formula; symmetry; system; theory; workfunction [eV]
(110) A15 V3Au surface; -; outermost layer V, subsurface V and V; r²SCAN; 3.79
(131) Sc6GeTe3Se2 surface; C2/m; outermost layer Sc, subsurface Sc4GeTe3Se2; r²SCAN; 3.38
(100) Ti8ON7 surface; Fm-3m; outermost layer Ti4ON3, subsurface Ti; r²SCAN; 2.53
Sr2MgPt4Sn3; P-4m2; (001) surface, ending in half a plane of Sr over Sn; r²SCAN; 2.45
(001) VRhAs surface; Pnma; outermost layer V, subsurface As; r²SCAN; 4.14
(0001) Y2PtSi3 surface; P6/mmm; outermost layer PtSi3, subsurface 2 Y; r²SCAN; 4.98
(111) ZrRu3C surface; Pm-3m; outermost layer ZrRu3, subsurface C; r²SCAN; 4.90
HgIn2Te2; P21/m; (001) surface, ending in Hg over InTe; r2SCAN+rVV10; 4.33